formula, symmetry, method, remark, energy of mixing from ScPb2NbO6 and ScPb2BiO6 in the Amm2 structure [meV/atom]
orthorhombic BiNbPb4Sc2O12, "Pmm2, No. 25", LDA, doubtful: it includes the strain energy of another functional's geometry, 0.501